First-principles data

We ran GGA-PBEsol on tetragonal O<sub>6</sub>Pb<sub>2</sub>SnTi (space group P4/mmm) (at 6 GPa) and found that its theoretical smallest direct gap is 1.806 eV.